Simulation summary

a learned potential (on structures that it relaxed and DFT didn't) run on La2HfO5 (space group Pnma, no. 62), ion: O, by: vacancy, directions: 1 finished: ML-potential V_O hopping barrier E_mig for the easiest percolating pathway = 1.07 eV
a learned potential (on structures that it relaxed and DFT didn't) run on Zr2GeO6 (space group C2/c, no. 15), ion: O, by: vacancy, directions: 1 finished: ML-potential V_O hopping barrier E_mig for the easiest percolating pathway = 1.67 eV
a learned potential (on structures that it relaxed and DFT didn't) run on Mg6CoO7 (space group R-3), ion: O, by: vacancy, directions: 1 finished: ML-potential V_O hopping barrier E_mig for the easiest percolating pathway = 2.09 eV